Simulation summary

RPBE//rev-vdW-DF2 run on CH₃CH₂CH₂CH₃ adsorbed on the Al/Ni-terminated NiAl(110) surface (remark: the same calculation in rev-vdW-DF2 missed its lab check) finished: E_ads (negative if bound) = 0.19 eV, formation energy with CH₄(g) and H₂(g) as reference states = 2.58 eV
RPBE//rev-vdW-DF2 run on BCl(a) + H(a) → HCl(a) + B(a) on Co(0001) (remark: not checked against measurements) finished: reaction energy E_rxn, non-interacting separate adsorbates = 2.16 eV